First-principles data

Mo2AgLaO8 (space group I-4) (at 20 GPa) was studied in r2SCAN+SOC, where its calculated Eg equals 2.05 eV. Within HSE06, Ni3In2Ge (space group P6/mmm) (-0.8% biaxial strain in the (11-20) plane) is found to have a calculated Eg of 0.00 eV. HgN2 (space group C2/m) was studied in LDA, where its hole effective mass mh* harmonically averaged over directions equals 0.438 mₑ. Within PET-OMat-S (machine-learned potential), Zn2LaCaAs2 (space group P-3m1) is found to have a heat of formation of -0.77 eV per atom. Na2CaCl4 (space group C2/m) was studied in evGW0@r2SCAN, where its calculated direct gap Eg,dir equals 8.624 eV. Al4SeS3Cl4 (space group P1) was studied in rVV10, where its heat of formation equals -1.40 eV per atom. RhNiF6 (space group R-3) (on the lattice of ZnRhF6) was studied in WC, where its mean density of states in a window of roughly ±0.2 eV centred on EF equals 0.737 states/eV per atom, its spin polarization P close to the Fermi level equals -64.79 % and its maximum spin magnetic moment on a single atom equals 1.699 Bohr magnetons. Within r2SCAN, H2Sb2ZrO6 (space group P-3m1) (remark: doubtful: it includes the strain energy of another functional's geometry) is found to have a heat of formation of -1.53 eV per atom. Within vdW-DF3-opt2, ordered InP0.2As0.6Sb0.2 (space group R3m) is found to have a heat of formation of -0.14 eV per atom. Within PET-OMAD-S (machine-learned potential), ordered Sn0.5Ge0.25Si0.25 (space group I212121) is found to have a volume per atom of 27.4 Å³/atom. ZnCuPt2 (space group P4/mmm) was studied in MACE-MPA-0 (machine-learned potential), where its second-order elastic constant C44 equals 85.75 GPa, its Voigt-Reuss-Hill Poisson ratio ν_VRH equals 0.335, its longitudinal wave velocity of the polycrystalline aggregate equals 4.102 km s⁻¹, its transverse acoustic velocity vT in polycrystalline form equals 2.045 km s⁻¹ and its θD from the mean sound velocity equals 281.8 K. hexagonal SnPt was studied in TPSS, where its mean density of states in a window of roughly ±0.2 eV centred on EF equals 0.370 states/eV per atom and its average vF equals 9.669 10⁵ m/s. CdGaSbTe (space group R3m) (+0.75% biaxial strain in the (0001) plane) was studied in optB88-vdW, where its volume per atom equals 33.9 Å³/atom. Within LDA, Cs4OCl2 (space group I4/mmm) is found to have a CBM effective mass of 0.40 mₑ. Within r2SCAN, Nb3IrPt2 (space group P4/mmm) is found to have a mean density of states in a window of roughly ±0.2 eV centred on EF of 0.632 states/eV per atom. RbLiTeBr6 (space group P312) (on the lattice of RbLiTeCl6) was studied in HISS, where its calculated direct gap Eg,dir equals 3.504 eV. Within MACE-MPA-0 (machine-learned potential), GaAgSeTe (space group Cc) is found to have a heat of formation of -0.39 eV per atom. ScBaSe2F (space group P4/mmm) was studied in PBEsol, where its bulk elastic modulus equals 67 GPa. Within HSE06, PbCa4Te5 (space group I4/mmm) (remark: without LO-TO splitting) is found to have a highest Γ-point phonon frequency of 186 cm^-1. Within PBEsol, CoFeBa4O6 (space group C2/m) is found to have a net spin moment of 0.33 μB per atom. Ti3C2 (space group R-3c) was studied in r2SCAN, where its volume per atom equals 12.0 Å³/atom. V2O (space group P-3m1) was studied in r2SCAN, where its mean density of states in a window of roughly ±0.2 eV centred on EF equals 0.640 states/eV per atom and its average vF equals 2.638 10⁵ m/s. Within r2SCAN+D3(BJ), RbH2I (space group Pmmn) (on the lattice of CsH2I) is found to have a frequency of the lowest Γ-point optical mode (negative values denote imaginary frequencies) of -162.7 cm^-1. Ni2Ag4Ti2B (space group I4/mmm) was studied in PBEsol, where its heat of formation equals 0.23 eV per atom.